Computed values

At the DFT-PBE level, Na2ZnGe (Cmcm) shows a total magnetic moment per atom of 0.0 μ_B/atom.
At the r2SCAN+U level, huntite-type lanthanum ferroborate shows a total magnetic moment per atom of 0.0 μ_B/atom.
According to DFT-r2SCAN, NaNd2RuO6 (P2_1/c) (remark: 4f moments left out) has a total magnetic moment per atom of 0.0 μ_B/atom.
According to DFT-r2SCAN, SrCu3O4 (P4/mmm) has a total magnetic moment per atom of 0.0 μ_B/atom.
According to DFT-r2SCAN, PbCu2SiS4 (I-42m) has a total magnetic moment per atom of 0.0 μ_B/atom.
At the DFT-r2SCAN level, CaBe2As2 (P-3m1) shows a total magnetic moment per atom of 0.0 μ_B/atom.
At the DFT-HSE06 level, KCoO2 (I-42d) shows a total magnetic moment per atom of 0.0 μ_B/atom.
At the r2SCAN+U level, Cd2Ni3O5 (R-3m) (remark: the magnetic order is undecided) shows a total magnetic moment per atom of 0.2 μ_B/atom.
According to DFT-r2SCAN, MnAs2O6 (P-31m) has a total magnetic moment per atom of 0.0 μ_B/atom.
At the DFT-r2SCAN level, Co3Au5Ga4 (P4/mmm) shows a total magnetic moment per atom of 0.1 μ_B/atom.
At the DFT-HSE06 level, LaGdF6 (P-6m2) shows a total magnetic moment per atom of 0.9 μ_B/atom.
At the rev-vdW-DF2 level, In3BrCl2 (Cmcm) shows a total magnetic moment per atom of 0.0 μ_B/atom.
According to DFT-r2SCAN, NaPr2IrO6 (P21/c) (remark: 4f moments left out) has a total magnetic moment per atom of 0.0 μ_B/atom.
At the DFT-PBE level, W6RhSn (Pm-3) shows a total magnetic moment per atom of 0.0 μ_B/atom.
At the r2SCAN+U level, CrV3O8 (C2/m) shows a total magnetic moment per atom of 0.4 μ_B/atom.
According to r2SCAN+rVV10, Rb2MgBr4 (I4/mmm) has a total magnetic moment per atom of 0.0 μ_B/atom.
According to DFT-r2SCAN, Li6TaNbO8 (P2) has a total magnetic moment per atom of 0.0 μ_B/atom.
According to DFT-r2SCAN, NaEuZn3O5 (R3m) (remark: the magnetic order is undecided) has a total magnetic moment per atom of 0.6 μ_B/atom.
At the DFT-r2SCAN level, K3BiO4 (P-1) shows a total magnetic moment per atom of 0.0 μ_B/atom.
At the r2SCAN+rVV10 level, LiMn2AlTe4 (I-42m) shows a total magnetic moment per atom of 0.0 μ_B/atom.
According to r2SCAN+U+rVV10, MoSCl3 (C2/c) has a total magnetic moment per atom of 0.0 μ_B/atom.
According to DFT-PBE, tin dichloride (Pnma) has a total magnetic moment per atom of 0.0 μ_B/atom.
At the r2SCAN+rVV10 level, In(OH)3·H2O (Pc) shows a total magnetic moment per atom of 0.0 μ_B/atom.
At the r2SCAN+rVV10 level, (SBr3)(BBr4) (Pc) shows a total magnetic moment per atom of 0.0 μ_B/atom.